DFT results

1. reaction Al(dmap)* → Al* + dmap* on Al/Cu-terminated θ-CuAl2(101), dmap: 1-dimethylamino-2-propoxide: r²SCAN+rVV10//rev-vdW-DF2 (remark: the same calculation in rev-vdW-DF2 missed its lab check; the saddle has no imaginary mode on a rigid slab) activation barrier from the adsorbed reactant 1.21 eV
2. reaction Co(CO)3(NO)* → Co(CO)2(NO)* + CO* on the Co/Si termination of CoSi(100) precovered by Cl at 6.8 per nm², 1.17 nm² cell: optB88-vdW//rev-vdW-DF2 (remark: the same calculation in rev-vdW-DF2 missed its lab check on clean surfaces' barriers; the surface itself rearranges; a bond is so stretched that an adsorbate may be little more than its pieces; the layer rearranges into a higher form than its reference, and a lower one may exist) activation barrier from the adsorbed reactant 1.17 eV
3. reaction Ru(CH2CHCHCH2)(PhEt)* → Ru(cyclo[C(CHCH3)CHCHCHCHCH])(CH2CHCHCH2)* + H* on Ru(10-11), PhEt: ethylbenzene: optB88-vdW//rev-vdW-DF2 (remark: the same calculation in rev-vdW-DF2 missed its lab check; an adsorbate's ring lies on the surface, and has nearly left its metal) activation barrier from the adsorbed reactant 0.69 eV
4. the reaction Hf(HCl)(NH2)Cl2* → Hf(NH2)Cl2* + HCl* on Hf/N-terminated HfN(100): optB88-vdW//rev-vdW-DF2 (remark: the same calculation in rev-vdW-DF2 missed its lab check; freeing the products takes more than this barrier; a reactant or product has no intact minimum; further bonds break past the saddle) activation barrier from the adsorbed reactant 0.26 eV
5. surface reaction CCHC(ads) → CHC(ads) + C(ads) on oxygen-covered Ir(211) (5.5 O atoms/nm²), 1.09 nm² cell: r²SCAN+rVV10//rev-vdW-DF2 (remark: the same calculation in rev-vdW-DF2 missed its lab check on clean surfaces' barriers) activation barrier from the adsorbed reactant 1.43 eV, reverse activation barrier from the separately adsorbed products 2.14 eV, energy of the transition state less that on the clean surface, both relative to the gas 0.92 eV
6. the reaction Hf(CH2)* → Hf* + CH2* on Si-terminated HfSi(210) (axes b < c < a): r²SCAN+rVV10//rev-vdW-DF2 (remark: the same calculation in rev-vdW-DF2 missed its lab check) activation barrier from the adsorbed reactant 1.03 eV
7. reaction Ru(chd)(CO)3* → Ru(cyclo[CH2CHCHCHCHCH])(CO)3* + H* on Al/Ru-terminated RuAl(110), chd: 1,3-cyclohexadiene: optB88-vdW//rev-vdW-DF2 (remark: the same calculation in rev-vdW-DF2 missed its lab check; the barrier may be far too high, as the path may not begin at the reactant's lowest pose) activation barrier from the adsorbed reactant 1.74 eV, energy of the transition state relative to the gas-phase reactant -1.80 eV
8. reaction Rh(MeCp)(chd)* → Rh(cyclo[C(CH2)CHCHCHCH])(chd)* + H* on Rh(111) precovered with 7.6 O per nm², 1.57 nm² cell, chd: 1,3-cyclohexadiene: r²SCAN+rVV10//rev-vdW-DF2 (remark: the same calculation in rev-vdW-DF2 missed its lab check on clean surfaces' barriers; includes a transfer of charge that depends on the cell, and is probably overstated; the layer has a lower arrangement that the search missed; the barrier may be too high, as the path starts above the reactants' lowest state; the layer rearranges into a higher form than its reference, and a lower one may exist; the search may have missed a lower arrangement of the layer; the slab's lower magnetic state isn't used) activation barrier from the adsorbed reactant 0.50 eV